With r²SCAN+rVV10, we obtain for an inhibitor layer of butanethiol (bound by BuSH + OH* → C4H9S* + H2O) on hydroxyl-covered (1̄11) face of monoclinic-phase HfO₂ with 2.3 singly coordinated and 2.3 bridging OH species per nm² (1.31 nm² cell) (remark: this method missed its lab check on layers' densities and losses) a differential reaction energy per molecule between coverages of 0 and 0.8 nm⁻² of -0.35 eV.